Calculated properties

Zr<sub>12</sub>C<sub>6</sub>As<sub>2</sub>PSe<sub>3</sub> (#189) | HSE06 hybrid DFT | volume per atom: 16.1 Å3/atom
Ca<sub>2</sub>TeCl<sub>2</sub> (#164), antimony replacing tellurium (Sb<sub>Te</sub>), 1 of 6 replaced | r²SCAN+D3(BJ) (remark: doubtful: it relaxed to a cell whose proportions differ from the given one's by over 8%) | substitution energy: 2.71 eV
Hg<sub>6</sub>CdTe<sub>7</sub> (#8), neutral tellurium vacancy (V<sub>Te</sub>) (site 7 of 7), 42 atoms per supercell | HSE06 hybrid DFT | computed energy separation between the highest filled and lowest empty states: 0.128 eV
CoSc<sub>2</sub>Mg<sub>2</sub> (0 0 1) surface (#139), 10.0 Å thick | HSE06 hybrid DFT | DOS within ~0.2 eV of E<sub>F</sub>: 0.369 states/eV per atom | spin polarization ratio near the Fermi energy: 79.04 % | maximum atom-resolved spin moment: 1.712 μ_B
LuPtSn (P-62m), (10-10) surface, 19.1 Å film | r²SCAN+SOC (remark: doubtful: it includes the strain energy of another functional's geometry) | specific surface energy: 1.44 J/m^2
1T-silicon ditelluride, gold replacing silicon (Au<sub>Si</sub>), x_Au = 5.56% | HSE06 hybrid DFT | DOS within ~0.4 eV of E<sub>F</sub>: 0.316 states/eV per atom
Cs2CeCl6 (dicesium cerium hexachloride) (#225), (111) surface, film thickness 12.2 Å | optB88-vdW | specific surface energy: 0.18 J/m^2
Bi<sub>5</sub>SbS<sub>3</sub>Te<sub>6</sub> (#8) | r²SCAN+D3(BJ) | orientationally averaged effective hole mass (harmonic average): 0.523 m₀